Simulation summary

When the 12 O atoms (those within 4 Å of the defect) at an O vacancy (charge +2; the missing O was bonded to 1 In, 1 Ga and 1 Zn; nearest metals In at 2.6 Å, Zn at 2.7 Å, Zn at 2.8 Å, Ga at 2.9 Å and In at 3.1 Å) in InGaZnO₄ (amorphous, quench rate = 270 K/ps) is calculated with r2SCAN meta-GGA (remark: not checked against measurements; a learned potential made the glass; includes a lasting rearrangement of the glass; without the cell's charged background, about 0.2 eV higher per unit of positive charge), the mean initial-state O 1s binding-energy shift (relative to the same atoms without the defect) is 0.24 eV.
When the reaction [C4H7O2]* + HfCl4 → Cl* + [C4H7O2]HfCl3 at a full inhibitor layer of butanoic acid (bound by nPrCOOH + OH* → C4H7O2* + H2O; 3.4 per nm²), less one molecule per cell, on non-crystalline SiO₂ with 4.1 surface OH groups per square nanometer (1.45 nm² cell) is calculated with r²SCAN+rVV10 (remark: an unconfirmed saddle; one patch of a glass that a learned potential made; the slab has a lower form), the reacting Hf-O distance at the transition state is 2.12 Å, the reacting Cl-Si distance at the transition state is 2.58 Å, the reacting Hf-Cl distance at the transition state is 2.57 Å and the reacting O-Si distance at the transition state is 2.92 Å.